scalar-relativistic r2SCAN gives a pair of neutral In and Lu atoms in vacuum (lowest electronic state found, head-on collision, vs. center-of-mass energy) (remark: not checked against measurements) a closest-approach distance at 1 eV of 2.201 Å, a closest-approach distance at 3 eV of 2.060 Å, a closest-approach distance at 10 eV of 1.806 Å, a closest-approach distance at 30 eV of 1.526 Å, a closest-approach distance at 100 eV of 1.221 Å and a closest-approach distance at 300 eV of 0.965 Å.
HSE06-D3(BJ)//r2SCAN+rVV10 predicts that the reaction C2H3O2* + H2 → AcOH + H* at a full inhibitor layer of acetic acid (bound by AcOH + OH* → C2H3O2* + H2O; 6.7 per nm²) on a-HfO2 slab with 6.7 surface OH per nm² (A = 1.19 nm² per cell) (remark: r2SCAN+rVV10 missed its lab check on layers' densities and losses; one patch of a glass that a learned potential made) has a ΔE_r for forming the adsorbed products from the non-interacting reactants of 1.60 eV, an overall reaction energy, separated reactants to separated products of 2.25 eV and a gaseous product desorption energy of 0.66 eV.
ωB97M-V//ωB97X-D3(BJ) gives the gas-phase dissociation TiCl3(NMe2)⁺ → TiCl3⁺ + NMe2 (remark: not checked against measurements) a 0 K dissociation energy of 3.33 eV.
non-spin-polarized r2SCAN+rVV10//rev-vdW-DF2 in VASP gives SiClF3 dissociation into SiClF2 and F on IrSi(011) (remark: the same calculation in rev-vdW-DF2 missed its lab check; these minima needn't be the lowest) a forward E_b with the local minimum just ahead of the TS on the path as initial state of 0.583 eV and a reverse barrier from the local minimum just after the transition state of 2.141 eV.
rev-vdW-DF2//r2SCAN+rVV10 predicts that the reaction O-[C3H9Si]* + RuCp2 → O-Ru(C5H5)* + [C3H9Si]C5H5 (RuCp2 = bis(cyclopentadienyl)ruthenium) at a full inhibitor layer of (dimethylamino)trimethylsilane (bound by SiMe3(NMe2) + H* → SiC3H9* + C2H7N; 2.8 per nm²) on a-SiO2 slab with 4.1 surface OH per nm² (A = 1.45 nm² per cell) (remark: not checked against measurements; one patch of a glass that a learned potential made; the slab has a lower form) has a ΔE_r for forming the adsorbed products from the non-interacting reactants of 2.47 eV and an overall reaction energy, separated reactants to separated products of 3.55 eV.
r2SCAN on PBEsol geometries gives randomly placed Al atoms on Cu sites in Cu [Fm-3m] (5.8 per 100 lattice sites) an approx. Cu share of PDOS(E_F) of 98 % and an approx. Al share of PDOS(E_F) of 2 %.
PBE0-D3(BJ)//ωB97X-D3(BJ) gives the gas-phase ion-pair formation e⁻ + GeMe2(tBu) → GeMe2⁻ + tBu⁺ + e⁻ (remark: not checked against measurements) a thermochemical threshold at 0 K of 7.86 eV.
r2SCAN+rVV10//rev-vdW-DF2 predicts that N2 on the (110) surface of molybdenum precovered with 23.2 boron atoms per nm² (in-plane cell area 1.12 nm²) (remark: the same calculation in rev-vdW-DF2 missed its lab check on clean surfaces) has an adsorption energy E_ads (negative = bound) of -0.32 eV and a shift in adsorption energy vs. the clean surface (positive if weaker) of 1.48 eV.